Calculated properties

CsKPdH4 [I-4m2], (100) surface, 6.1 Å thick
functional: DFT-PBEsol
electron affinity: 1.47 eV

Ti4NiAgAl6 [Imm2]
functional: HISS
density of states within about 0.4 eV of the Fermi level: 0.426 states/eV per atom

Fe4NiAl5 [P4/mmm]
functional: DFT-HSE06
net moment: 0.54 μB/atom

Sn6Se5 [C2/m]
functional: PET-OMAD-S (machine-learned potential)
volume: 26.1 Å³/atom